First-principles data

According to G0W0@ωB97X-D3(BJ)//ωB97X-D3(BJ), gaseous GaMe(OAc) (name: (acetato)(methyl)gallium) (remark: not checked against measurements) has a negative of the energy of occupied level 1 relative to vacuum, counted from the highest, degenerate levels grouped of 7.7 eV, a negative of the energy of occupied level 2 relative to vacuum, counted from the highest, degenerate levels grouped of 10.6 eV, a negative of the energy of occupied level 3 relative to vacuum, counted from the highest, degenerate levels grouped of 11.1 eV, a negative of the energy of occupied level 4 relative to vacuum, counted from the highest, degenerate levels grouped of 11.3 eV, a negative of the energy of occupied level 5 relative to vacuum, counted from the highest, degenerate levels grouped of 11.5 eV and a negative of the energy of occupied level 6 relative to vacuum, counted from the highest, degenerate levels grouped of 13.4 eV.